Calculated properties

The reaction MoF6 → MoF5* + F* (with one of the surface's O pulled off it and onto the Mo) on amorphous InGaZnO4 surface with an OH density of 6.9 nm⁻² (in-plane cell area 1.16 nm², pressure of the gas 10 Pa) was studied in transition-state theory on optB88-vdW//r²SCAN+rVV10 (remark: r2SCAN+rVV10 missed its lab check on sticking probabilities; a lower, reacted state exists; an approximate top, which may be no true saddle; one patch of a glass that a learned potential made; other bonds change too; the saddle covers only part of the step; the saddle may be that of another motion; the slab has a lower form; with estimated vibrations), where its log k_b (base 10, backward reaction, s⁻¹) at 250 °C equals 10.6.
Within transition-state theory on r²SCAN+rVV10, the reaction C4H12NOSi* + H2 → C4H13NOSi + H* at a full inhibitor layer of bis(dimethylamino)dimethylsilane (bound by SiMe2(NMe2)2 + H* → SiC4H12N* + C2H7N; 2.0 per nm²) on Mo native oxide, modeled as a-MoO3 with 4.1 OH/nm² (in-plane cell area 1.46 nm², pressure of the gas 10 Pa) (remark: this method missed its lab check on layers' densities and losses; one patch of a glass that a learned potential made; with estimated vibrations) is found to have a log10 of the first-order pre-exponential factor for reaction of the adsorbed species in s⁻¹ at 250 °C of 12.1 and a decadic logarithm of the rate coefficient in s⁻¹ for reaction out of the adsorbed state at 250 °C of -6.9.